| crystal | space group | theory | result |
|---|---|---|---|
| (N2H5)(N5) | #14 | r²SCAN | r²SCAN bandgap excluding SOC 5.35 eV |
| BaNpTiO6 | #163 | r2SCAN+U | atomic volume 16.1 Å3/atom |
| V6BP2 | P-62m | r²SCAN | principal EFG component Vzz at the B site -0.43 ×10²¹ V/m²; quadrupole asymmetry parameter for boron 0.00; magnitude of e²qQ/h at the B site 0.423 MHz; max. NQR freq. (B) 0.212 MHz; principal EFG component Vzz at the P site 2.14 ×10²¹ V/m²; quadrupole asymmetry parameter for phosphorus 0.00 |
| YAlCO | #166 | r²SCAN | ab-plane effective electron mass 0.30 m0; me*[001] 3.5 m0 |
| Fe2TiAl | #123 | r²SCAN | principal EFG component Vzz at the Al site -0.95 ×10²¹ V/m²; quadrupole asymmetry parameter for aluminum 0.00; magnitude of e²qQ/h at the Al site 3.35 MHz; max. NQR freq. (Al) 1.01 MHz |
| CaSiN2 | Pna21 | r²SCAN | formation enthalpy -1.43 eV/atom |
| Ca3Pd4Zn4 | #71 | r²SCAN | density of states at the Fermi level 0.38 per eV per atom |
| Sr6Sn5N2 | #59 | r²SCAN | nearest-neighbour bond length d(Sn–N) 2.10 Å; nearest-neighbour bond length d(Sr–N) 2.42 Å; Sn–Sn nearest-neighbor distance 2.85 Å; nearest-neighbour bond length d(Sr–Sn) 3.22 Å |